Calculated properties

α-cristobalite SiO2(101) slab bearing 4.9 single silanols (≡Si-OH) per square nanometer of surface, band of the antisymmetric C-H stretch of CH3 bonded to N (the lower in wavenumber of 2 such; 7 modes per cell) at the reacting site after the step O-H* + Mo(NMe2)4 → O-Mo(NMe2)3* + HNMe2, 1.6 nm² cell; r2SCAN+rVV10 (remark: the product may have lower forms); mean bond distance of the stretching bonds 1.099 Å; longitudinal interatomic force constant (Cartesian IFC) of the bond 28.3 eV/Å²
a-HfO2 surface at a coverage of 6.7 OH/nm², band of the symmetric Hf-O stretch of OH bonded to two Hf (2 modes per cell) at the reacting site after the step O-H* + HfCl4 → O-HfCl3* + HCl, 1.2 nm² cell; r2SCAN+rVV10 (remark: one small patch, and a learned potential made the glass; the product may have lower forms); mean bond distance of the stretching bonds 2.133 Å; longitudinal interatomic force constant (Cartesian IFC) of the bond 7.6 eV/Å²